Calculated properties

Q: What does r2SCAN give for Zr4MnPd3 (P4/mmm)?
A: The partial DOS of Zr 4d states at E_F per eV and Zr atom is 1.01, the partial DOS of Mn 3d states at E_F per eV and Mn atom is 0.57 and the partial DOS of Pd 4d states at E_F per eV and Pd atom is 0.25.